First-principles data

[DFT-PBEsol] CuZnO2 (R-3m), at 12 GPa (remark: doubtful): magnetic moment = 0.25 Bohr magnetons per atom
[DFT-PBEsol] CdCu3SnSiO8 (R3m), -3% biaxial strain in the (0001) plane, other dimensions held: magnetic moment = 0.21 Bohr magnetons per atom
[vdW-DF-C09] Fe5Co4Pd (P4/mmm), +2% biaxial strain in the (001) plane, other dimensions held: magnetic moment = 2.15 Bohr magnetons per atom
[PBE+U] V3FeO4F4 (Ama2): magnetic moment = 0.25 Bohr magnetons per atom
[DFT-PBEsol] beta-FeB (Pnma), spins alternating (010) planes: magnetic moment = 0.00 Bohr magnetons per atom; vs measured: FeB (FeB type, Pnma): saturation moment per atom = 0.56 μB (bulk magnetic measurements)
[DFT-PBEsol] VMnAl2B2 (vanadium manganese aluminum boride) (Amm2), -1% biaxial strain in the (001) plane: magnetic moment = 0.10 Bohr magnetons per atom
[PBE+U] LuCoF6 (P42/mcm): magnetic moment = 0.50 Bohr magnetons per atom
[DFT-PBE] intermetallic ZrTiCr4 (P-3m1): magnetic moment = 0.00 Bohr magnetons per atom
[DFT-PBE] Sr2RuNbO6 (strontium ruthenium niobium oxide) (P4/mmm), -2% uniaxial strain along [110]: magnetic moment = 0.12 Bohr magnetons per atom
[DFT-r2SCAN] Nd2CuO4 (I4/mmm), -1.5% biaxial strain in the (001) plane: magnetic moment = 0.82 Bohr magnetons per atom
[PBE+U] Fe3NiCr2O8 (iron nickel chromium oxide) (C2/m): magnetic moment = 0.29 Bohr magnetons per atom
[DFT-PBEsol] Fe5Pt2Ni3 (P2/m), at 4 GPa: magnetic moment = 1.57 Bohr magnetons per atom